[r2SCAN+rVV10] GaPuCl5 (space group C2/c): sizes of spin moments (with spin-orbit coupling, Ga) = 0.23 μB, sizes of spin moments (with spin-orbit coupling, Pu) = 4.63 μB
[r²SCAN] PbBiO(AsO₄) (space group C2/m): mean Bader basin volume (Pb) = 20.9 Å³, mean Bader basin volume (Bi) = 19.0 Å³, mean Bader basin volume (As) = 7.7 Å³, mean Bader basin volume (O) = 14.6 Å³
[HSE] K₅AsS₄Cl₂ (space group Amm2): computed band gap = 3.3 eV
[r²SCAN] Zr3Au4Ge2 (space group P-62m): states at the Fermi level = 0.41 per eV per atom
[r²SCAN] Sr₂Ni₄AlGe₃ (space group P4̄m2) (remark: metallic, and in good metals electrons carry most of the heat): bulk over shear modulus = 2.23, longitudinal sound speed = 4.85 km/s, transverse sound speed = 2.57 km/s, mean sound speed = 2.87 km/s, Debye temperature = 331 K, minimum lattice thermal conductivity = 0.83 W/(m K)
[r²SCAN] V5Cr (space group Cmmm): states at the Fermi level per eV per atom of its element (V 3d) = 1.16, states at the Fermi level per eV per atom of its element (Cr 3d) = 1.02
[r²SCAN] Ba₂Pd₆ZnP (space group R3̄m): states at the Fermi level = 0.74 per eV per atom
[r²SCAN] Rh₄Si₃As (space group Pm): reflectance (450 nm) = 48 %, reflectance (550 nm) = 48 %, reflectance (633 nm) = 46 %, reflectance (650 nm) = 45 %
[HSE] CuInSnSe₄ (space group I4̄): computed band gap = 1.3 eV [experiment: CuInSnSe4 (tetragonal): band gap 0.71 eV]
[r²SCAN] Ba2Pd2Cu (space group Immm): plasma frequency = 3.31 eV, rms Fermi velocity = 5.35 ×10⁵ m/s, resistivity times mean free path = 25.7 ×10⁻¹⁶ Ω m², lowest plasma frequency = 2.25 eV, highest plasma frequency = 3.81 eV, resistivity times mean free path along best axis = 21.2 ×10⁻¹⁶ Ω m²
[r2SCAN+rVV10] ordered Mg₀.₅Hg₀.₅Se (space group Pna2₁): bulk over shear modulus = 3.61, longitudinal sound speed = 3.48 km/s, transverse sound speed = 1.57 km/s, mean sound speed = 1.77 km/s, Debye temperature = 174 K, minimum lattice thermal conductivity = 0.40 W/(m K)
[r²SCAN] D019 Fe₃Sn: states at Fermi level with spin-orbit coupling = 0.52 per eV per atom
[r²SCAN] orthorhombic CsAlH₄: electron density of states mass = 2.4 m_e, effective density of conduction states at 300 K = 9.1e+19 per cm³, distance to the next conduction band = 0.00 eV, hole mass = 5.3 m_e, hole density of states mass = 12 m_e, effective density of valence states at 300 K = 1.1e+21 per cm³
[r2SCAN+U] BaCu4VO(PO4)4 (space group P4212): electrons per atom (filled shells, Ba 5p) = 6.0, band centre from the valence band top (filled shells, Ba 5p) = -11.11 eV, electrons per atom (filled shells, Cu 3d) = 9.2, band centre from the valence band top (filled shells, Cu 3d) = -4.29 eV, electrons per atom (filled shells, V 3d) = 3.0, band centre from the valence band top (filled shells, V 3d) = -3.31 eV
[r2SCAN+U] Ni13Al4Sb2Si2O28 (space group C2/m): nearest neighbours (Si–O) = 1.60 Å, nearest neighbours (Al–O) = 1.74 Å, nearest neighbours (Ni–O) = 1.93 Å, nearest neighbours (Sb–O) = 1.99 Å
[HSE] KCuO₂ (space group Cmcm): computed band gap = 3.0 eV
[r²SCAN] BiIrO4 (space group P21/c): sizes of spin moments (with spin-orbit coupling, O) = 0.04 μB
[r²SCAN] SrPtAl₉ (space group P6₃/mmc): energy of formation = -0.4 eV per atom
[r²SCAN] ScPd₆Pb (space group P4/mmm): states at the Fermi level per eV per atom of its element (Sc 3d) = 0.18, states at the Fermi level per eV per atom of its element (Pd 4d) = 0.21, states at the Fermi level per eV per atom of its element (Pb 6s) = 0.028, states at the Fermi level per eV per atom of its element (Pb 6p) = 0.25
[r²SCAN] FeNi2Al3 (space group P4/mmm): electrons per atom (filled shells, Fe 3d) = 7.1, band centre from the Fermi level (filled shells, Fe 3d) = -1.56 eV, electrons per atom (filled shells, Ni 3d) = 9.0, band centre from the Fermi level (filled shells, Ni 3d) = -2.43 eV, electrons per atom (filled shells, Al 3p) = 2.4, band centre from the Fermi level (filled shells, Al 3p) = -4.35 eV
[r²SCAN] Sr3Al2Si4 (space group C2/m): shear modulus = 39.9 GPa, Young's modulus = 96.4 GPa, Poisson ratio = 0.21, density = 3.34 g/cm³, hydrostatic bulk modulus = 53.9 GPa, universal anisotropy index = 0.70
[r2SCAN+rVV10] Ac4B4Br5 (space group C2/m): mean Bader basin volume (Ac) = 26.4 Å³, mean Bader basin volume (B) = 13.6 Å³, mean Bader basin volume (Br) = 34.9 Å³
[r²SCAN] VAlGe (space group P4/nmm): interband ε2 (0.5 eV) = 28, interband ε2 (0.75 eV) = 16, interband ε2 (1 eV) = 14, interband ε2 (1.25 eV) = 17, interband ε2 (1.5 eV) = 17, interband ε2 (2 eV) = 18
[r²SCAN] ordered Mg₀.₂Zn₀.₈Cu (space group P4/mmm): elastic constant (C11) = 131 GPa, elastic constant (C12) = 111 GPa, elastic constant (C13) = 108 GPa, elastic constant (C33) = 134 GPa, elastic constant (C44) = 90.3 GPa, elastic constant (C66) = 93.5 GPa